{"formula": "the gas-phase protolysis Pt(CH3)2(CO)2 + CH3CH2OH → Pt(CH3CH2O)(CH3)(CO)2 + CH4", "xc": "CCSD(T)//ωB97X-D3(BJ)", "remark": "the same calculation in ωB97M-V missed its lab check on transition metals' reaction enthalpies", "ΔH_r(T = 298 K) [kJ mol⁻¹]": -16.7}
{"formula": "β-Si3N4", "sg": "P63/m", "case": "Al on Si's site next to O on N's site, on the N site with 3 Si neighbours at a mean 1.73 Å, net spin 1 μB at charge -1 and 0 μB at charge -2", "xc": "DD-r²SCAN", "remark": "one charge is never the lowest (negative U); the pair isn't bound at some charges; such values missed their lab check", "vertical photoluminescence energy for electron capture at charge -1 [eV]": 0.68, "vertical optical transition energy for electron ionization at q = -2 [eV]": 3.38, "E_em^vert (h⁺ capture, initial q = -2) [eV]": 3.58, "Franck-Condon photoionization energy for hole release from charge -1 [eV]": 6.27}
{"formula": "hydroxylated α-cristobalite SiO2(101) (single silanols, 4.9 OH/nm²)", "case": "C atom (in C10H10LaO3; bonded to H, O and 2 C; one of 2 alike) of the adsorbed product of the step O-La(C5H5)2* + O3 → O-La(C5H5)(C5H5O3)* (earlier: LaCp3 binds at O-H and loses Cp as CpH), θ = 0.61 nm⁻²", "xc": "r²SCAN on r²SCAN+rVV10 geometries", "remark": "the product may have lower forms", "ground-state Bader charge of C [e]": 0.41}
{"formula": "surface-hydroxylated (0001) α-Al2O3 (areal density of bridging OH = 15.3 nm⁻²)", "case": "surface O atom (bonded to H and Al, and to Al of the adsorbate; donating an H bond to O; 0.2 Å above the adsorbate-free surface's top heavy atom) beside the adsorbed product of the step O-AlMe2* + H2O2 → O-AlMe(OMe)* + H2O (earlier: AlMe3 monomer binds at O-H and loses Me as CH4), θ = 0.73 nm⁻²", "xc": "r²SCAN ΔSCF on r²SCAN+rVV10 geometries", "remark": "its lab check passed, but had no case like this; the product may have lower forms", "O 1s core-level binding energy (CLBE, from the surface's pre-adsorption vacuum level, aligned to one measured peak) [eV]": 536.22, "E_B(O 1s) − E_B(substrate O 1s) [eV]": 1.98, "O 1s CLS in the initial-state approximation, relative to the substrate peak [eV]": 1.42, "final-state (screening) contribution to the O 1s binding energy shift from the substrate line [eV]": 0.56}